Calculated properties

OFR2 run on trirutile O6Ta2V, substitutional Zr on the Ta site (Zr_Ta), substituted fraction x = 1/8 (remark: not the ground state) finished: theoretical widest gap near the Fermi level = 0.256 eV, theoretical gap between filled and empty levels = 0.000 eV
MEAM (force field) run on MnFe2Ni3 [C2/m], (100) surface, 11.1 Å film finished: surface energy = 2.08 J/m2
HSE06 run on In5Al [Cmmm], neutral In vacancy (site 2 of 3), 36-atom cell finished: density of states within about 0.4 eV of the Fermi level = 0.404 states/eV per atom
HSE06 run on RhSc3 [Pnma, #62], (010)-oriented surface, t_film = 8.4 Å finished: theoretical band gap = 0.00 eV [experimental value: bulk RhSc3 (phase not stated): band gap = 0 eV (a metal, no gap)]
HSE06 run on Co2Pt [I4/mmm, #139], (110)-oriented surface, t_film = 7.4 Å finished: theoretical band gap = 0.00 eV
HSE06 run on MoNb2W [P4/mmm, #123], (110)-oriented surface, t_film = 9.0 Å finished: work function = 4.64 eV
r²SCAN+D3(BJ) run on Hf2Se8VZr [P2/m, #10], neutral Hf monovacancy (v_Hf) (site 1 of 2), supercell of 24 atoms finished: mean outward shift of the defect site's first shell of neighbours = -0.066 Å, largest shift of a host atom = 0.153 Å
PET-OMat-S (machine-learned potential) run on Al5Co [I4/mcm, #140], neutral Co monovacancy (V_Co), 24-atom host supercell, Al-rich regime finished: formation energy = 1.17 eV
r2SCAN run on CdMg2S4Zn [Cm, #8] finished: volume = 22.5 Å³/atom
r²SCAN+SOC run on AuLa3Zn2 [P4/mmm, #123], (110)-oriented surface, t_film = 5.3 Å finished: density of states within about 0.2 eV of the Fermi level = 1.306 states/eV per atom
PET-OMAD-S (machine-learned potential) run on AgRhSnS4 [Imma], neutral Rh vacancy, 28-atom cell, from the pure elements finished: formation energy = 4.22 eV
r²SCAN+rVV10 run on orthorhombic LaGaO3 [Pnma], Hg substituting for Ga, 1 in 8 (remark: doubtful: it includes the strain energy of another functional's geometry) finished: substitution energy = 6.97 eV
r2SCAN run on Bi4MgO8 [P1, #1], substitutional Se on the Bi site (Se_Bi) (site 3 of 4), substituted fraction x = 1/8 finished: substitution energy = 0.74 eV
HSE06 run on Ba2LaNbO6 [P21/c], neutral Ba vacancy, 40-atom cell finished: theoretical widest gap near the Fermi level = 2.517 eV, theoretical gap between filled and empty levels = 0.813 eV, largest spin moment on one atom = 0.569 μB
LDA run on Ca3MgIn4 [P4/mmm] (remark: doubtful: it includes the strain energy of another functional's geometry) finished: formation energy = -0.45 eV/atom
PET-MAD-S 1.6 (machine-learned potential) run on In5Pt [I4/mcm, #140] finished: volume = 23.1 Å³/atom